Simulation summary

[r²SCAN+rVV10] SnBeK2S4 in I-4: m* of holes parallel to the (001) plane = 1.3 m_e, hole mass parallel to the c-axis = 0.59 m_e
[r2SCAN] CoGa2S4 in I-42m: mean Bader atomic volume of cobalt = 12.9 Å^3, mean Bader atomic volume of gallium = 12.5 Å^3, mean Bader atomic volume of sulfur = 26.5 Å^3
[r2SCAN] Rh5SnGe in P4/mmm: mean net atomic charge of Rh from Bader analysis = -0.27 e, mean net atomic charge of Sn from Bader analysis = 0.91 e, mean net atomic charge of Ge from Bader analysis = 0.43 e
[r2SCAN] Al2ZnPt5 in Cmmm: absorptive part ε2 of the interband dielectric function averaged from 800 to 2500 nm = 33
[r²SCAN+U] NiTlCl3 in P6_3/mmc: Tl 6s PDOS per atom integrated over occupied states = 2.0, occupied Tl 6s band centre relative to the VBM = -2.87 eV, Tl 6p PDOS per atom integrated over occupied states = 0.7, Ni 3d PDOS per atom integrated over occupied states = 8.3, occupied Ni 3d band centre relative to the VBM = -2.95 eV, Cl 3p PDOS per atom integrated over occupied states = 5.5
[r²SCAN+U] VMnCa2O6 in P2_1/m: modulus of elasticity in shear = 88.5 GPa, elastic modulus (E) = 225 GPa, Poisson's ratio = 0.27, density ρ = 4.30 g/cm3, bulk modulus under hydrostatic loading = 161 GPa, universal elastic anisotropy index = 0.37
[r2SCAN] PdNb2 in P4/nmm: mean net atomic charge of Nb from Bader analysis = 0.40 e, mean net atomic charge of Pd from Bader analysis = -0.79 e
[r2SCAN] In2AgIr2La5 in P4/mbm: Ag 4d PDOS per atom integrated over occupied states = 9.7, mean energy of the filled silver 4d states measured from the Fermi level = -5.25 eV, In 5s PDOS per atom integrated over occupied states = 1.3, mean energy of the filled indium 5s states measured from the Fermi level = -5.21 eV, In 5p PDOS per atom integrated over occupied states = 2.1, mean energy of the filled indium 5p states measured from the Fermi level = -1.52 eV
[r2SCAN] SrSiTeO6 in P-31c: m* of holes parallel to the (001) plane = 8.9 m_e, hole mass parallel to the c-axis = 6.7 m_e
[r2SCAN] IrW in P4/mmm: nearest-neighbour Ir–Ir distance = 2.76 Å, nearest-neighbour W–W distance = 2.76 Å
[r²SCAN+rVV10 shifted to the HSE06 gap] C16H14N2O in P21/m: zero-frequency electronic refractive index = 1.82, ε_inf = 3.31, n(589 nm) = 1.90, Δn (long-wavelength limit) = 0.257, refractive-index anisotropy at 589 nm = 0.312, direct absorption onset at α = 1 μm⁻¹ = 2.42 eV
[r2SCAN] CrTaSi in Pnma: mean net atomic charge of Ta from Bader analysis = 1.00 e, mean net atomic charge of Cr from Bader analysis = 0.41 e, mean net atomic charge of Si from Bader analysis = -1.40 e
[r2SCAN] Ba2Ga4AlGe3 in P-4m2: barium 5d density of states at the Fermi energy per eV per barium atom = 0.31, gallium 4s density of states at the Fermi energy per eV per gallium atom = 0.089, gallium 4p density of states at the Fermi energy per eV per gallium atom = 0.22, aluminum 3p density of states at the Fermi energy per eV per aluminum atom = 0.28, germanium 4s density of states at the Fermi energy per eV per germanium atom = 0.064, germanium 4p density of states at the Fermi energy per eV per germanium atom = 0.20
[r²SCAN + SOC] C16H12N8S2 in P-1: spin splitting ΔEVB = 0.00 meV, linear spin-splitting coefficient for holes = 0.00 eV Å, SOC-induced conduction-band spin splitting = 0.00 meV, CB spin-splitting coefficient α = 0.00 eV Å
[r²SCAN+rVV10] C22H13IO2 in P-1: conduction-band effective mass 15° off the ac-plane normal = 4.0 m_e, electron effective mass along an axis tilted 12 degrees from [1−11] = 7.6 m_e, electron effective mass along an axis tilted 9 degrees from [10−1] = 14 m_e
[r²SCAN+rVV10] InSb3S6 in Cmc2_1: pressure coefficient of the band gap dE_g/dP = -16.2 meV/GPa, calculated change in band gap per unit volumetric strain = 0.33 eV, calculated volume deformation potential of the minimum direct band gap = 0.31 eV, bulk modulus under hydrostatic loading = 20.1 GPa
[r²SCAN+U] BaMn3Cr4O12 in Im-3: nearest-neighbour bond length d(Mn–O) = 1.93 Å, nearest-neighbour bond length d(Cr–O) = 1.98 Å, nearest-neighbour bond length d(Ba–O) = 2.71 Å
[r²SCAN+U+rVV10] Cr3TeI7 in P3m1: mean net atomic charge of Cr from Bader analysis = 1.18 e, mean net atomic charge of Te from Bader analysis = -0.43 e, mean net atomic charge of I from Bader analysis = -0.44 e
[r²SCAN+rVV10] TlGdSeS in R3m: nearest-neighbour bond length d(Gd–S) = 2.77 Å, nearest-neighbour bond length d(Gd–Se) = 2.90 Å, nearest-neighbour bond length d(Tl–Se) = 3.24 Å
[r2SCAN] Zn2RhSr in R-3m: calculated band gap = 0.00 eV
[r2SCAN] AgCoCr4Se8 in F-43m: logarithmic volume derivative of the magnetic moment = 0.53, bulk modulus under hydrostatic loading = 73.9 GPa
[r2SCAN] GaMn8Nb3 in R3m: cell volume per atom = 14.3 Å³/atom
[r2SCAN] TcSr2O4 in I4/mmm: mean Bader atomic volume of strontium = 16.5 Å^3, mean Bader atomic volume of technetium = 10.0 Å^3, mean Bader atomic volume of oxygen = 13.7 Å^3
[r2SCAN] WNi12Ge3 in P4/mmm: absorptive part of the interband relative permittivity at 3 eV = 15, absorptive part of the interband relative permittivity at 5 eV = 8.9
[r2SCAN] Zn4Au2Ni in I4/mmm: absorptive part of the interband relative permittivity at 0.5 eV = 77, absorptive part of the interband relative permittivity at 0.75 eV = 29, absorptive part of the interband relative permittivity at 1 eV = 15, absorptive part of the interband relative permittivity at 1.25 eV = 12, absorptive part of the interband relative permittivity at 1.5 eV = 9.7, absorptive part of the interband relative permittivity at 2 eV = 8.6
[r²SCAN+rVV10] C14H7ClN4O5 in P-1: Cl-site Vzz = 37.1 ×10²¹ V/m², Cl quadrupolar asymmetry parameter ηQ = 0.20, Cl quadrupolar coupling magnitude = 73.2 MHz, highest zero-field quadrupole resonance frequency of the Cl nuclei = 36.8 MHz
[r2SCAN] AlIr3Zr2 in P6_3/mmc: reflectance at 450 nm = 51 %, reflectance at 550 nm = 54 %, reflectance at 633 nm = 57 %, reflectance at 650 nm = 59 %
[r²SCAN+U] Er3Fe5O12 in Ia-3d: mean Bader atomic volume of erbium = 12.3 Å^3, mean Bader atomic volume of iron = 8.6 Å^3, mean Bader atomic volume of oxygen = 12.8 Å^3
[r2SCAN] Zn4Pd4La3 in C2/m: bandwidth of hyperbolic dispersion = 0.00 eV, absorptive part ε2 of the interband dielectric function averaged from 800 to 2500 nm = 42
[r2SCAN] HfRu2Sb in P4/mmm: reflectance at 450 nm = 50 %, reflectance at 550 nm = 49 %, reflectance at 633 nm = 48 %, reflectance at 650 nm = 47 %
[HSE06] Tl2RhW3O12 in C2/m: calculated band gap = 1.20 eV
[r2SCAN] In2Rh2La in P4/nmm: calculated band gap = 0.00 eV